Simulation summary

r²SCAN+rVV10 predicts that the reaction MoF6 → MoF5* + F* at a full inhibitor layer of butylphosphonic acid (bound by BuPO3H2 + OH* → PC4H10O3* + H2O; 3.4 per nm²) on amorphous SiO2 with 4.1 OH/nm² (1.45 nm² supercell) (remark: an unconfirmed saddle; one patch of a glass that a learned potential made; the slab has a lower form) has a Bader charge of the reacting Si atom at the transition state of 3.35 e, a Bader charge of the reacting O atom at the transition state of -1.54 e, a Bader charge of the reacting Mo atom at the transition state of 3.16 e and a Bader charge of the reacting F atom at the transition state of -0.71 e.
r²SCAN+rVV10 gives the reaction [C5HF6O2]* + MoCl5 → Cl* + [C5HF6O2]MoCl4 at a full inhibitor layer of hexafluoroacetylacetone (enol) (bound by Hhfac + NH2* → C5HO2F6* + NH3; 1.7 per nm²), less one molecule per cell, on amorphous Si3N4 with surface densities of 4.3 NH2 and 4.3 NH per nm² (1.16 nm² supercell) (remark: one patch of a glass that a learned potential made; other bonds change too; the slab has a lower form) a Bader charge of the reacting Si atom at the transition state of 3.12 e, a Bader charge of the reacting O atom at the transition state of -1.20 e, a Bader charge of the reacting Mo atom at the transition state of 1.88 e and a Bader charge of the reacting Cl atom at the transition state of -0.74 e.
r²SCAN+rVV10 gives the reaction SiMe3(NMe2) → SiMe3* + NMe2* (with further changes of bonds; SiMe3(NMe2) = (dimethylamino)trimethylsilane) on H/Co(0001) (θ = 1 ML, fcc hollows) (0.84 nm² supercell) a Bader charge of the reacting Si atom at the transition state of 2.79 e and a Bader charge of the reacting N atom at the transition state of -1.04 e.
r²SCAN+rVV10 gives the reaction Br* + H* → HBr(g) (recombinative desorption) at an atom of a step's edge and the lower terrace's nearest (Si-Br and C-H) on otherwise H-covered 4H-SiC(000-1) with bilayer steps (2.62 nm² cell) a Bader charge of the reacting Si atom at the transition state of 2.28 e, a Bader charge of the reacting C atom at the transition state of -2.36 e, a Bader charge of the reacting H atom at the transition state of 0.16 e and a Bader charge of the reacting Br atom at the transition state of -0.26 e.